DFT (LDA) gives Rh1 Si2 Tc1 (Fm-3m) an attenuation length at a wavelength of 30.4 nm from time-dependent DFT of 16.8 nm, an attenuation length at a wavelength of 58.4 nm from time-dependent DFT of 7.8 nm, a reflectivity at 30.4 nm (TDDFT) of 0.94 % and a reflectivity at 58.4 nm (TDDFT) of 30.0 %.
DFT (LDA) predicts that Ta4MoC5 (I4/m) has an attenuation length at a wavelength of 30.4 nm from time-dependent DFT of 5.7 nm, an attenuation length at a wavelength of 58.4 nm from time-dependent DFT of 5.8 nm, a reflectivity at 30.4 nm (TDDFT) of 4.41 % and a reflectivity at 58.4 nm (TDDFT) of 33.0 %.
DFT (LDA) gives Cl3 Li1 Ra1 (Pm-3m) an attenuation length at a wavelength of 30.4 nm from time-dependent DFT of 140.2 nm, an attenuation length at a wavelength of 58.4 nm from time-dependent DFT of 7.6 nm, a reflectivity at 30.4 nm (TDDFT) of 0.37 %, a reflectivity at 58.4 nm (TDDFT) of 18.6 % and an optical penetration depth at 30.4 nm divided by that at 58.4 nm of 18.4.
DFT (LDA) gives Mg1 S2 (P-421m) an attenuation length at a wavelength of 30.4 nm from time-dependent DFT of 422.6 nm, an attenuation length at a wavelength of 58.4 nm from time-dependent DFT of 19.9 nm, a reflectivity at 30.4 nm (TDDFT) of 0.15 %, a reflectivity at 58.4 nm (TDDFT) of 7.2 % and an optical penetration depth at 30.4 nm divided by that at 58.4 nm of 21.2.
DFT (LDA) gives LiAlCl4 (lithium tetrachloroaluminate) (P2/c) an attenuation length at a wavelength of 30.4 nm from time-dependent DFT of 325.8 nm, an attenuation length at a wavelength of 58.4 nm from time-dependent DFT of 11.1 nm, a reflectivity at 30.4 nm (TDDFT) of 0.38 %, a reflectivity at 58.4 nm (TDDFT) of 11.2 % and an optical penetration depth at 30.4 nm divided by that at 58.4 nm of 29.2.
DFT (LDA) predicts that EuCl2 (europium(II) chloride) (Pnma) has an attenuation length at a wavelength of 30.4 nm from time-dependent DFT of 35.9 nm, an attenuation length at a wavelength of 58.4 nm from time-dependent DFT of 11.1 nm, a reflectivity at 30.4 nm (TDDFT) of 0.79 %, a reflectivity at 58.4 nm (TDDFT) of 5.8 % and an optical penetration depth at 30.4 nm divided by that at 58.4 nm of 3.2.
DFT (LDA) predicts that RbEuS4 (P4/nbm) has an attenuation length at a wavelength of 30.4 nm from time-dependent DFT of 42.8 nm, an attenuation length at a wavelength of 58.4 nm from time-dependent DFT of 13.1 nm, a reflectivity at 30.4 nm (TDDFT) of 0.58 %, a reflectivity at 58.4 nm (TDDFT) of 6.0 % and an optical penetration depth at 30.4 nm divided by that at 58.4 nm of 3.3.
DFT (LDA) predicts that URuB4 (Cmmm) has an attenuation length at a wavelength of 30.4 nm from time-dependent DFT of 22.5 nm, an attenuation length at a wavelength of 58.4 nm from time-dependent DFT of 7.4 nm, a reflectivity at 30.4 nm (TDDFT) of 2.12 % and a reflectivity at 58.4 nm (TDDFT) of 20.3 %.
DFT (LDA) gives B1 C2 N1 (Pmm2) an attenuation length at a wavelength of 30.4 nm from time-dependent DFT of 23.7 nm, an attenuation length at a wavelength of 58.4 nm from time-dependent DFT of 4.5 nm, a reflectivity at 30.4 nm (TDDFT) of 3.83 % and a reflectivity at 58.4 nm (TDDFT) of 36.0 %.
DFT (LDA) predicts that Cl6 Cs2 K1 La1 (Fm-3m) has an attenuation length at a wavelength of 30.4 nm from time-dependent DFT of 130.5 nm, an attenuation length at a wavelength of 58.4 nm from time-dependent DFT of 12.0 nm, a reflectivity at 30.4 nm (TDDFT) of 0.38 %, a reflectivity at 58.4 nm (TDDFT) of 4.6 % and an optical penetration depth at 30.4 nm divided by that at 58.4 nm of 10.9.
DFT (LDA) gives KSCl6 (R-3m) an attenuation length at a wavelength of 30.4 nm from time-dependent DFT of 140.3 nm, an attenuation length at a wavelength of 58.4 nm from time-dependent DFT of 10.0 nm, a reflectivity at 30.4 nm (TDDFT) of 0.46 %, a reflectivity at 58.4 nm (TDDFT) of 8.0 % and an optical penetration depth at 30.4 nm divided by that at 58.4 nm of 14.0.
DFT-r2SCAN predicts that EuCN2 (europium carbodiimide) (Pnma) has an attenuation length at a wavelength of 30.4 nm from time-dependent DFT of 19.5 nm, an attenuation length at a wavelength of 58.4 nm from time-dependent DFT of 16.8 nm, a reflectivity at 30.4 nm (TDDFT) of 1.27 % and a reflectivity at 58.4 nm (TDDFT) of 1.9 %.
DFT (LDA) predicts that RbMgCl3 (rubidium magnesium chloride) (Pm-3m) has an attenuation length at a wavelength of 30.4 nm from time-dependent DFT of 106.9 nm, an attenuation length at a wavelength of 58.4 nm from time-dependent DFT of 9.5 nm, a reflectivity at 30.4 nm (TDDFT) of 0.42 %, a reflectivity at 58.4 nm (TDDFT) of 10.1 % and an optical penetration depth at 30.4 nm divided by that at 58.4 nm of 11.2.
DFT-r2SCAN predicts that orthorhombic platinum silicide has an attenuation length at a wavelength of 30.4 nm from time-dependent DFT of 16.0 nm, an attenuation length at a wavelength of 58.4 nm from time-dependent DFT of 8.7 nm, a reflectivity at 30.4 nm (TDDFT) of 1.19 % and a reflectivity at 58.4 nm (TDDFT) of 17.1 %.
DFT (LDA) gives Al1 Eu1 Gd1 O4 (I4mm) an attenuation length at a wavelength of 30.4 nm from time-dependent DFT of 13.8 nm, an attenuation length at a wavelength of 58.4 nm from time-dependent DFT of 8.8 nm, a reflectivity at 30.4 nm (TDDFT) of 2.78 % and a reflectivity at 58.4 nm (TDDFT) of 6.6 %.
DFT (LDA) gives B2 C1 Ru2 Y1 (I4/mmm) an attenuation length at a wavelength of 30.4 nm from time-dependent DFT of 20.3 nm, an attenuation length at a wavelength of 58.4 nm from time-dependent DFT of 8.7 nm, a reflectivity at 30.4 nm (TDDFT) of 1.45 % and a reflectivity at 58.4 nm (TDDFT) of 12.2 %.